Computed values

formula	space group	case	theory	remark	energy cost of forming a single kink [meV]	inverse linear density of thermal kinks estimated at 25 °C with no kink–kink interaction [nm]	inverse linear density of thermal kinks estimated at 200 °C with no kink–kink interaction [nm]	inverse linear density of thermal kinks estimated at 400 °C with no kink–kink interaction [nm]
aluminum	Fm3̄m	kink in the [011]-oriented step on the (100) surface, calculated on vicinal (11 2̄ 1) with 10.4 Å wide terraces and a kink–kink distance of 8.5 Å, no reconstruction	RPBE on rescaled PBEsol geometries	the same calculation in r2SCAN+rVV10 missed its lab check; not converged with the slab's thickness or the k-mesh	104	8.4	2.1	1.1
Cu	Fm-3m	kink in the step along [1-10] on the (110) surface, unreconstructed, from the vicinal (10 11 -2) surface with kinks 10.1 Å apart and terraces 9.4 Å wide	DFT (PBEsol)	the same calculation in r2SCAN+rVV10 missed its lab check; not converged with the slab's thickness or the k-mesh	170	95	8.5	2.6
cobalt	Fm3̄m	kink in the close-packed type-B ledge, whose riser is a triangular microfacet, on the (111) surface, calculated on vicinal (13 15 7) with 7.1 Å wide terraces and a kink–kink distance of 8.6 Å, no reconstruction	DFT (PBEsol)	the same calculation in r2SCAN+rVV10 missed its lab check	257	2700	67	10